- MgGa₃Ge (P4/nmm), compare: mixture: RPBE against the same mixture RPBE formation energy with respect to the mixture of competing phases 68 meV atom⁻¹
- Fe₂B₃ (P6₃/mmc), compare: mixture: RPBE against the same mixture RPBE formation energy with respect to the mixture of competing phases 71 meV atom⁻¹
- Ni₃CdZn₂ (P4/mmm), compare: mixture: RPBE against the same mixture RPBE formation energy with respect to the mixture of competing phases 37 meV atom⁻¹
- CaMoTeO₆ (P-42₁m), compare: mixture: RPBE against the same mixture RPBE formation energy with respect to the mixture of competing phases 20 meV atom⁻¹
- SrIn₃ (I4/mcm), compare: mixture: RPBE against the same mixture RPBE formation energy with respect to the mixture of competing phases 34 meV atom⁻¹
- BaCaPt (Pnma), compare: mixture: RPBE against the same mixture RPBE formation energy with respect to the mixture of competing phases 38 meV atom⁻¹
- Zr5Sb4 (P63/mcm), compare: mixture: RPBE against the same mixture RPBE formation energy with respect to the mixture of competing phases 45 meV atom⁻¹
- Ni₃CdInS₂ (R-3m), compare: mixture: RPBE against the same mixture RPBE formation energy with respect to the mixture of competing phases 23 meV atom⁻¹